Calculated properties

## (100) crystal plane of beta-phase ZrF₄, as a surface, reaction Zr(NH2)4* → Zr vacancy + Zr(NH2)4(g) at a top Zr atom (originally bonded to 6 F), 1.54 nm² surface cell
RPBE//r²SCAN+rVV10 results
remark: not checked against measurements; a state may be metastable
desorption energy of the etch product: 1.25 eV

## bare wurtzite ZnO(10-10), reaction ZnCl2(THF)2* + 2 H* (on O) → Zn vacancy holding 2 H + ZnCl2(THF)2(g) at a top Zn atom (originally bonded to 3 O), 1.34 nm² cell
RPBE//r²SCAN+rVV10 results
remark: not checked against measurements; a state may be metastable
desorption energy of the etch product: 0.83 eV

## glassy AlOF, reaction Al(HCOO)2* + F* → Al vacancy + AlF(HCOO)2(g) at a top Al atom (originally bonded to 4 F and 2 O), surface: rebuilt, cell area: 1.39 nm²
r²SCAN+rVV10 results
remark: not checked against measurements; a state may be metastable; one site of one small amorphous model
desorption energy of the etch product: 6.11 eV

## chlorinated (1̄11) facet of m-HfO₂ carrying 9.2 Cl per square nanometre, reaction Hf(HCOO)3* + Cl* → Hf vacancy + HfCl(HCOO)3(g) at a top Hf atom (originally bonded to 4 O and 3 Cl), 1.31 nm² surface cell
ωB97M-V//r²SCAN+rVV10 results
remark: not checked against measurements; includes the strain of a crowded layer; may include a rearrangement of the surface
desorption energy of the etch product: 3.59 eV